Formula  System  Functional  Remark  Result
gaseous Mo(iPrCp)2H⁺  singlet, rearranged, cation of: hydridobis(isopropylcyclopentadienyl)molybdenum  ωB97X-D3(BJ)  a ground state's spin is unsure  zero-point energy 9.565 eV
gaseous HfF4(OH2)⁻  doublet, in loosely held pieces, anion of: aquatetrafluorohafnium  ωB97X-D3(BJ)  -  zero-point energy 0.854 eV; lowest harmonic wavenumber 26 cm-1; highest harmonic wavenumber 3815 cm-1
gaseous Ta(NtBu)(NEtMe)2⁺  singlet, rearranged, cation of: (tert-butylimido)bis(ethylmethylamido)tantalum  ωB97X-D3(BJ)  -  zero-point energy 9.528 eV
gaseous SnMe3(SiCl3)⁺  doublet, cation of: trimethyl(trichlorosilyl)tin  ωB97X-D3(BJ)  -  zero-point energy 3.130 eV
gaseous SnI3⁺  singlet, cation of: tin triiodide  ωB97X-D3(BJ)  -  zero-point energy 0.058 eV
gaseous Zn(NH2)  name: amidozinc  ωB97X-D3(BJ)  -  zero-point energy 0.647 eV
gaseous Mo(NtBu)Me⁺  triplet, cation of: (tert-butylimido)(methyl)molybdenum  ωB97X-D3(BJ)  -  zero-point energy 4.417 eV
gaseous Nb(NEt2)2  name: bis(diethylamido)niobium  ωB97X-D3(BJ)  -  zero-point energy 7.553 eV
gaseous WO2Br⁺  singlet, cation of: bromodioxotungsten  ωB97X-D3(BJ)  -  zero-point energy 0.206 eV
gaseous AlMe2(O2CH)⁻  doublet, anion of: (formato)dimethylaluminium  ωB97X-D3(BJ)  the ion is at best metastable  zero-point energy 2.526 eV
gaseous LaCp  name: (cyclopentadienyl)lanthanum  ωB97X-D3(BJ)  a ground state's spin is unsure  zero-point energy 2.265 eV
gaseous SeF⁺  triplet, cation of: selenium monofluoride  ωB97X-D3(BJ)  -  zero-point energy 0.053 eV; harmonic wavenumber 855 cm-1
gaseous MnS2  name: manganese disulfide  ωB97X-D3(BJ)  -  zero-point energy 0.055 eV
gaseous Sn(SiH3)2⁻  doublet, anion of: bis(silyl)tin  ωB97X-D3(BJ)  -  zero-point energy 1.297 eV
gaseous TiCl(NH2)3⁺  doublet, cation of: triamidochlorotitanium  ωB97X-D3(BJ)  -  zero-point energy 2.071 eV
gaseous CF3OCF3  name: bis(trifluoromethyl) ether  ωB97X-D3(BJ)  -  zero-point energy 0.937 eV
gaseous Cu(OAc)2⁺  singlet, cation of: bis(acetato)copper  ωB97X-D3(BJ)  -  zero-point energy 2.837 eV
gaseous P(SiH3)2⁻  singlet, anion of: bis(silyl)phosphorus  ωB97X-D3(BJ)  -  zero-point energy 1.380 eV
gaseous Co(SiH3)  name: (silyl)cobalt  ωB97X-D3(BJ)  -  zero-point energy 0.652 eV; lowest harmonic wavenumber 289 cm-1; highest harmonic wavenumber 2206 cm-1
gaseous AlMe2Et⁺  doublet, cation of: ethyldimethylaluminium  ωB97X-D3(BJ)  -  zero-point energy 3.651 eV
gaseous Si(SiMe3)Cl2  name: dichloro(trimethylsilyl)silicon  ωB97X-D3(BJ)  -  zero-point energy 3.157 eV
gaseous GeH3(SH)⁺  doublet, cation of: (sulfanyl)germane  ωB97X-D3(BJ)  -  zero-point energy 0.874 eV; lowest harmonic wavenumber 133 cm-1; highest harmonic wavenumber 2690 cm-1
gaseous LaMe3⁺  doublet, cation of: trimethyllanthanum  ωB97X-D3(BJ)  -  zero-point energy 2.673 eV
gaseous OsBr3⁻  quintet, anion of: osmium tribromide  ωB97X-D3(BJ)  -  zero-point energy 0.048 eV
gaseous MoSCl4⁺  doublet, rearranged, cation of: tetrachlorosulfidomolybdenum  ωB97X-D3(BJ)  -  zero-point energy 0.206 eV; lowest harmonic wavenumber 56 cm-1; highest harmonic wavenumber 566 cm-1
gaseous SnBrI3⁺  doublet, cation of: bromotriiodotin  ωB97X-D3(BJ)  -  zero-point energy 0.079 eV; lowest harmonic wavenumber 40 cm-1; highest harmonic wavenumber 318 cm-1
gaseous Mg(iPr)Cl⁺  doublet, cation of: chloro(isopropyl)magnesium  ωB97X-D3(BJ)  -  zero-point energy 2.501 eV
gaseous RhCl(OH)⁺  triplet, cation of: chloro(hydroxo)rhodium  ωB97X-D3(BJ)  -  zero-point energy 0.400 eV
gaseous W(CO)5⁺  doublet, cation of: pentacarbonyltungsten  ωB97X-D3(BJ)  -  zero-point energy 1.103 eV
gaseous TeF⁺  triplet, cation of: tellurium monofluoride  ωB97X-D3(BJ)  -  zero-point energy 0.046 eV; harmonic wavenumber 750 cm-1
gaseous GaCl3(OMe2)⁻  doublet, in loosely held pieces, anion of: trichloro(dimethyl ether)gallium  ωB97X-D3(BJ)  -  zero-point energy 2.291 eV
gaseous Ag(allyl)  name: (allyl)silver  ωB97X-D3(BJ)  -  zero-point energy 1.892 eV